With DFT (r2SCAN), we obtain for the AgTlO2 (11-20) surface [R-3m] (thickness t = 5.1 Å) a surface energy per unit area of 0.63 J/m2.
With vdW-DF-cx, we obtain for InAuNiSn [C2/m] a D(E) averaged from about 0.2 eV below to about 0.2 eV above EF of 0.494 states/eV per atom.
Calculations on the BaAu2 (110) surface [I4_1/amd] (thickness t = 4.7 Å) with DFT (PBEsol) yield a surface energy per unit area of 0.57 J/m2.
With SOGGA11, we obtain for Y3RhSi3 [P-1] a D(E) averaged from about 0.4 eV below to about 0.4 eV above EF of 0.580 states/eV per atom.
With DFT (r2SCAN), we obtain for a neutral missing boron atom (site 1 of 3) in CrB2 (chromium diboride) [P6_3/mmc] (cell size N_atoms = 48) a D(E) averaged from about 0.4 eV below to about 0.4 eV above EF of 0.392 states/eV per atom.
With rVV10, we obtain for V2WRh [P4/mmm] a D(E) averaged from about 0.2 eV below to about 0.2 eV above EF of 1.096 states/eV per atom.
With DFT (r2SCAN), we obtain for Y2TiMnGa2B [Cm] a mean atomic volume of 19.1 Å³ per atom.
With BEEF-vdW, we obtain for a neutral copper-on-aluminum antisite in Rh2CuAl [P4/mmm] (cell size N_atoms = 32) a D(E) averaged from about 0.4 eV below to about 0.4 eV above EF of 0.910 states/eV per atom.